According to r²SCAN ΔSCF on r²SCAN+rVV10 geometries, a surface Cu atom (bonded to 7 Cu, and to Cl of the adsorbate; 0.1 Å above the adsorbate-free surface's top heavy atom; one of 2 alike) beside the adsorbed product of the step SiH2Cl2 → SiH2Cl* + Cl* on Cu(110) (clean surface) (coverage 0.93 × 10¹⁴ cm⁻²) (remark: its lab check passed, but had no case like this; the product may have lower forms) has a core-level Cu 2p3/2 binding energy (from the Fermi level, calibrated to one measured line) of 932.38 eV, a core-level Cu 2p3/2 binding-energy shift (relative to the substrate's own line) of -0.42 eV, an initial-state part of the Cu 2p3/2 shift (relative to the substrate's own line) of -0.58 eV and a final-state (screening) part of the Cu 2p3/2 shift (relative to the substrate's own line) of 0.16 eV.